First-principles data

sphalerite-type Al0.67Sc0.33N with 6.25% Zn occupancy of the cation sites and a compensating vacancy fraction of 2.08% on the N sites, stress-free, Al29Sc16Zn3N47 SQS supercell, one configuration | HSE06 on r2SCAN+rVV10 geometries (remark: not checked against measurements) | energy relative to the wurtzite phase: 119.5 meV per formula unit
h-BN-like Al0.67Sc0.33N with 12.5% Hf and 4.17% compensating vacancies on the cation sublattice, constrained to be planar, stress-free, Al24Sc16Hf6N48 SQS supercell, one configuration | HSE06 on r2SCAN+rVV10 geometries (remark: not checked against measurements) | energy relative to the wurtzite phase: 37.8 meV per formula unit
NaCl-type AlN with 4.17% Mg and 4.17% Zr substitution on the cation sublattice, stress-free, Al44Mg2Zr2N48 SQS supercell, one configuration | HSE06 on r2SCAN+rVV10 geometries (remark: the same calculation in r2SCAN+rVV10 missed its lab check) | energy relative to the wurtzite phase: 263.5 meV per formula unit
B-doped zinc-blende GaN (12.5% of cations replaced), stress-free, Ga42B6N48 SQS supercell, one configuration | HSE06 on r2SCAN+rVV10 geometries (remark: not checked against measurements) | energy relative to the wurtzite phase: 5.1 meV per formula unit
B3-type AlN with cation-site occupancies of 16.7% Mg and 16.7% Zr, stress-free, Al32Mg8Zr8N48 SQS supercell, one configuration | GGA-PBEsol (remark: not checked against measurements) | energy relative to the wurtzite phase: 58.8 meV per formula unit
cubic rocksalt (B1) GaN with 4.17% erbium substitution on the cation sublattice, stress-free, Ga46Er2N48 SQS supercell, one configuration | HSE06 on r2SCAN+rVV10 geometries (remark: the same calculation in r2SCAN+rVV10 missed its lab check) | energy relative to the wurtzite phase: 886.5 meV per formula unit
AlN in the flat-layer P6_3/mmc-type hexagonal structure (planarity imposed), 4.17% of cation sites occupied by In, stress-free, Al46In2N48 SQS supercell, one configuration | HSE06 on r2SCAN+rVV10 geometries (remark: not checked against measurements) | energy relative to the wurtzite phase: 245.2 meV per formula unit
In-doped zinc-blende AlN (16.7% of cations replaced), stress-free, Al40In8N48 SQS supercell, one configuration | HSE06 on r2SCAN+rVV10 geometries (remark: not checked against measurements) | energy relative to the wurtzite phase: 19.9 meV per formula unit
B3-type GaN with cation-site occupancies of 16.7% Ca and 16.7% Ge, stress-free, Ga32Ca8Ge8N48 SQS supercell, one configuration | r2SCAN+rVV10 (remark: not checked against measurements) | energy relative to the wurtzite phase: 31.3 meV per formula unit
cubic rocksalt (B1) AlN with 33.3% scandium substitution on the cation sublattice, stress-free, Al32Sc16N48 SQS supercell, one configuration | HSE06 on r2SCAN+rVV10 geometries (remark: the same calculation in r2SCAN+rVV10 missed its lab check) | energy relative to the wurtzite phase: 55.8 meV per formula unit
layered hexagonal (held flat) GaN with compensating vacancies on 4.17% of the cation sites and compensating vacancies on 4.17% of the N sites, stress-free, Ga46N46 cell | r2SCAN+rVV10 (remark: not checked against measurements) | energy relative to the wurtzite phase: 369.4 meV per formula unit
zinc blende AlN with Dy on 8.33% of the cation sites, stress-free, one quasi-random Al44Dy4N48 cell | r2SCAN+rVV10 (remark: not checked against measurements) | energy relative to the wurtzite phase: 58.1 meV per formula unit
cubic rocksalt (B1) AlN with 33.3% ytterbium substitution on the cation sublattice, stress-free, Al32Yb16N48 SQS supercell, one configuration | HSE06 on r2SCAN+rVV10 geometries (remark: the same calculation in r2SCAN+rVV10 missed its lab check) | energy relative to the wurtzite phase: 280.5 meV per formula unit
NaCl-type Al0.67Sc0.33N with 2.08% Mg and 2.08% Hf substitution on the cation sublattice, stress-free, Al30Sc16HfMgN48 SQS supercell, one configuration | r2SCAN+rVV10 (remark: this method missed its lab check) | energy relative to the wurtzite phase: 90.3 meV per formula unit
layered hexagonal (held flat) GaN with Ca on 12.5% of the cation sites and Si on 12.5% of the cation sites, stress-free, one quasi-random Ga36Ca6Si6N48 cell | r²SCAN (remark: not checked against measurements) | energy relative to the wurtzite phase: 422.1 meV per formula unit
sphalerite-type Al0.75Sc0.25N with 6.25% Zn occupancy of the cation sites and a compensating vacancy fraction of 2.08% on the N sites, stress-free, Al33Sc12Zn3N47 SQS supercell, one configuration | DFT-LDA (remark: not checked against measurements) | energy relative to the wurtzite phase: 90.2 meV per formula unit
layered hexagonal ZnO, held flat, at the equilibrium lattice parameters | HSE06 on r2SCAN+rVV10 geometries (remark: not checked against measurements) | energy relative to the wurtzite phase: 131.2 meV per formula unit
zinc blende AlN with Hf on 6.25% of the cation sites and compensating vacancies on 2.08% of the cation sites, stress-free, one quasi-random Al44Hf3N48 cell | r2SCAN+rVV10 (remark: not checked against measurements) | energy relative to the wurtzite phase: 62.9 meV per formula unit
zinc blende AlN with Si on 18.8% of the cation sites and compensating vacancies on 6.25% of the cation sites, stress-free, one quasi-random Al36Si9N48 cell | GGA-PBEsol (remark: not checked against measurements) | energy relative to the wurtzite phase: 60.6 meV per formula unit
Si-doped rocksalt GaN with Si on 12.5% of cation sites and charge-compensating cation vacancies on 4.17%, stress-free, Ga40Si6N48 SQS supercell, one configuration | r²SCAN (remark: the same calculation in r2SCAN+rVV10 missed its lab check) | energy relative to the wurtzite phase: 841.2 meV per formula unit
In-doped zinc-blende Al0.67Sc0.33N (16.7% of cations replaced), stress-free, Al24Sc16In8N48 SQS supercell, one configuration | HSE06 on r2SCAN+rVV10 geometries (remark: not checked against measurements) | energy relative to the wurtzite phase: 96.1 meV per formula unit
cubic rocksalt (B1) ZnO with 25% calcium substitution on the cation sublattice, stress-free, Zn36Ca12O48 SQS supercell, one configuration | GGA-PBEsol (remark: the same calculation in r2SCAN+rVV10 missed its lab check) | energy relative to the wurtzite phase: 103.1 meV per formula unit
cubic rocksalt (B1) Al0.67Sc0.33N with 4.17% gadolinium substitution on the cation sublattice, stress-free, Al30Sc16Gd2N48 SQS supercell, one configuration | DFT-LDA (remark: the same calculation in r2SCAN+rVV10 missed its lab check) | energy relative to the wurtzite phase: 57.7 meV per formula unit
rock salt AlN with Gd on 25% of the cation sites, stress-free, one quasi-random Al36Gd12N48 cell | GGA-PBEsol (remark: the same calculation in r2SCAN+rVV10 missed its lab check) | energy relative to the wurtzite phase: 314.6 meV per formula unit